First-principles data

Within PBEsol+DMFT, WC-type MoN (P-6m2, #187) is found to have a largest long-lived d-shell local moment in the paramagnetic state of 0.083 μ_B and a largest instantaneous d-shell magnetic moment of 1.697 μ_B.
A (110)-oriented surface of tetrataenite (FeNi) (5.2 Å film) was studied in PBEsol+DMFT, where its largest long-lived d-shell local moment in the paramagnetic state equals 2.657 μ_B and its largest instantaneous d-shell magnetic moment equals 2.826 μ_B.
Within PBEsol+DMFT, a lithium-on-zinc substitution in rhombohedral Ca3ZnMnO6 (R-3c, #167) (1 in 4) (remark: not the ground state) is found to have a largest long-lived d-shell local moment in the paramagnetic state of 2.858 μ_B and a largest instantaneous d-shell magnetic moment of 3.088 μ_B.
A neutral vacancy on the titanium sublattice in cubic TiMn4Sn (F-43m, #216) (24-atom cell) was studied in PBEsol+DMFT, where its largest long-lived d-shell local moment in the paramagnetic state equals 1.055 μ_B and its largest instantaneous d-shell magnetic moment equals 2.256 μ_B.
Within PBEsol+DMFT, a (110) film of FeSi2 (about 8 Å thick, with Cr for the outermost Fe) is found to have a largest long-lived d-shell local moment in the paramagnetic state of 2.916 μ_B and a largest instantaneous d-shell magnetic moment of 3.281 μ_B.
A vanadium-on-germanium substitution in stannite-type Cu2ZnGeS4 (1 in 4) was studied in PBEsol+DMFT, where its largest long-lived d-shell local moment in the paramagnetic state equals 1.333 μ_B and its largest instantaneous d-shell magnetic moment equals 2.052 μ_B.
orthorhombic TiWRu6Al4 (Pmmm, #47) was studied in PBEsol+DMFT, where its largest long-lived d-shell local moment in the paramagnetic state equals 0.071 μ_B, its largest instantaneous d-shell magnetic moment equals 1.523 μ_B and its quasiparticle mass renormalization equals 1.117.
Within PBEsol+DMFT, a (10-10)-oriented surface of hexagonal ScMnGe (P-62m, #189) (16.9 Å film) is found to have a largest long-lived d-shell local moment in the paramagnetic state of 3.178 μ_B and a largest instantaneous d-shell magnetic moment of 3.409 μ_B.
A (100)-oriented surface of orthorhombic CaRhBi (Pnma, #62) (3.6 Å film) was studied in PBEsol+DMFT, where its largest long-lived d-shell local moment in the paramagnetic state equals 0.026 μ_B and its largest instantaneous d-shell magnetic moment equals 1.078 μ_B.
Within PBEsol+DMFT, tetragonal Zr3RuRh2 (P4/mmm, #123) is found to have a largest long-lived d-shell local moment in the paramagnetic state of 0.083 μ_B and a largest instantaneous d-shell magnetic moment of 1.481 μ_B.
Within PBEsol+DMFT, monoclinic VWSiC3 (Cm, #8) is found to have a largest long-lived d-shell local moment in the paramagnetic state of 0.147 μ_B, a largest instantaneous d-shell magnetic moment of 1.685 μ_B and a quasiparticle mass renormalization of 1.090.
Within PBEsol+DMFT, a phosphorus-on-selenium substitution (site 1 of 4) in 4H-NbSe2 (1 in 24) is found to have a largest long-lived d-shell local moment in the paramagnetic state of 0.277 μ_B and a largest instantaneous d-shell magnetic moment of 1.715 μ_B.
Within PBEsol+DMFT, a (111)-oriented surface of cubic Hf2Co6B (Fm-3m, #225) (8.6 Å film) is found to have a largest long-lived d-shell local moment in the paramagnetic state of 0.517 μ_B, a largest instantaneous d-shell magnetic moment of 1.486 μ_B and a quasiparticle mass renormalization of 1.804.
Within PBEsol+DMFT, cubic Hf3ZrRu4Co16 (P-43m, #215) is found to have a largest long-lived d-shell local moment in the paramagnetic state of 0.609 μ_B, a largest instantaneous d-shell magnetic moment of 1.569 μ_B and a quasiparticle mass renormalization of 1.802.
Within PBEsol+DMFT, orthorhombic Fe11Si (Cmmm, #65) is found to have a largest long-lived d-shell local moment in the paramagnetic state of 2.058 μ_B and a largest instantaneous d-shell magnetic moment of 2.446 μ_B.
Within PBEsol+DMFT, a neutral vacancy on the rhodium sublattice in tetragonal Ti4RhCo (P4/mmm, #123) (24-atom cell) is found to have a largest long-lived d-shell local moment in the paramagnetic state of 0.287 μ_B and a largest instantaneous d-shell magnetic moment of 1.646 μ_B.